First-principles data

[ωB97M(2) with measured sublimation enthalpies and rev-vdW-DF2's formation energy of the solid] reaction MoF6(g) + 7 SiH2I2(g) → MoSi2(s) + 3/2 SiF4(g) + 7/2 SiI4(g) + 7 H2(g) (remark: the same calculation in ωB97M-V missed its lab check): reaction enthalpy at 298 K = -9.94 eV
[ωB97M(2) with measured sublimation enthalpies] reaction Mo(PhEt)2(g) + 22 CH3CH(CH3)OH(g) → Mo(s) + 22 CH3C(CH3)O(g) + 16 CH4(g), PhEt: ethylbenzene (remark: the same calculation in ωB97M-V missed its lab check): reaction enthalpy at 298 K = -1.30 eV
[ωB97M(2) with measured sublimation enthalpies and rev-vdW-DF2's formation energy of the solid] reaction 2 RuCl2(CO)3(g) + 13/3 SiH3N(CH3)2(g) → Ru2Si3(s) + 4/3 SiHCl3(g) + 13/3 CH3NCH2(g) + 6 CO(g) + 8 H2(g) (remark: the same calculation in ωB97M-V missed its lab check): reaction enthalpy at 298 K = 1.97 eV
[CCSD(T) with measured sublimation enthalpies and rev-vdW-DF2's formation energy of the solid] reaction 3 Al(CH3CH(CH2)CH3)3(g) + Ti(N(CH3)2)4(g) → Al3Ti(s) + 9 CH3C(CH2)CH3(g) + 4 CH3NCH2(g) + 13/2 H2(g): reaction enthalpy at 298 K = 10.04 eV
[ωB97M-V with measured sublimation enthalpies] the reaction Ru(CH2CHCHCH2)(CO)3(g) + 2 N2H4(g) → Ru(s) + 4 HCN(g) + 3 CO(g) + 5 H2(g) (remark: this method missed its lab check): reaction enthalpy at 298 K = 4.19 eV
[ωB97M(2) with measured sublimation enthalpies] the reaction Ir(CH2CHCH2)3(g) + 3/2 chd(g) → Ir(s) + 3/2 C6H6(g) + 3 CH3CHCH2(g), chd: 1,3-cyclohexadiene (remark: the same calculation in ωB97M-V missed its lab check): reaction enthalpy at 298 K = -1.62 eV
[ωB97M-V with measured sublimation enthalpies and rev-vdW-DF2's formation energy of the solid] reaction 3 MoH2Cp2(g) + SiH3N(CH3)2(g) → Mo3Si(s) + 6 CpH(g) + CH3NCH2(g) + 2 H2(g) (remark: this method missed its lab check): reaction enthalpy at 298 K = -1.13 eV
[ωB97M(2) with measured sublimation enthalpies] the reaction Rh(CH2CHCHCH2)Cp(g) + 1/2 CH3OH(g) → Rh(s) + CH2CHCHCH2(g) + 1/2 HCHO(g) + 5/2 C2H2(g) + 1/2 H2(g) (remark: the same calculation in ωB97M-V missed its lab check): reaction enthalpy at 298 K = 5.41 eV
[ωB97M-V with measured sublimation enthalpies] TaCl5 (g) + 5 Al(CH3)3 (g) = Ta (s) + 5 Al(CH3)2Cl (g) + 5 CH3 (g) (remark: this method missed its lab check): reaction enthalpy at 298 K = 5.85 eV
[ωB97M(2) with measured sublimation enthalpies and rev-vdW-DF2's formation energy of the solid] reaction Co(iPr-dad)2(g) + SiCl4(g) → CoSi(s) + 4 CH3CHCH2(g) + 4 HCN(g) + 4 HCl(g), iPr-dad: 1,4-diisopropyl-1,4-diazabutadiene (remark: the same calculation in ωB97M-V missed its lab check): reaction enthalpy at 298 K = 8.37 eV
[CCSD(T) with measured sublimation enthalpies and rev-vdW-DF2's formation energy of the solid] the reaction Ti(CH3)2Cp2(g) + 2 SiH2Cl2(g) → TiSi2(s) + 12/5 CpH(g) + 4/5 H2(g) + 4 HCl(g): reaction enthalpy at 298 K = 3.83 eV
[ωB97M-V with measured sublimation enthalpies and rev-vdW-DF2's formation energy of the solid] reaction Ni(PF3)4(g) + Al(CH3)3(g) → NiAl(s) + 4 PF3(g) + 3/2 C2H6(g) (remark: this method missed its lab check): reaction enthalpy at 298 K = -0.92 eV
[ωB97M-V with measured sublimation enthalpies and rev-vdW-DF2's formation energy of the solid] the reaction Co(iPr-amd)2(g) + 2 SiH3CH3(g) → CoSi2(s) + 2 CH3CCH(g) + 4 CH3CN(g) + 2 C2H4(g) + 9 H2(g), iPr-amd: N,N'-diisopropylacetamidinate (remark: this method missed its lab check): reaction enthalpy at 298 K = 9.31 eV
[ωB97M(2) with measured sublimation enthalpies and rev-vdW-DF2's formation energy of the solid] reaction NbBr5(g) + 7 SiH4(g) → NbSi2(s) + 5 SiH3Br(g) + 13/2 H2(g) (remark: the same calculation in ωB97M-V missed its lab check): reaction enthalpy at 298 K = -2.86 eV
[ωB97M-V with measured sublimation enthalpies and rev-vdW-DF2's formation energy of the solid] the reaction ScCp3(g) + 3 Al(CH3CH(CH2)CH3)3(g) → Al3Sc(s) + 3 CpH(g) + 3 CH3CH(CH3)CH3(g) + 6 CH3C(CH2)CH3(g) (remark: this method missed its lab check): reaction enthalpy at 298 K = 3.89 eV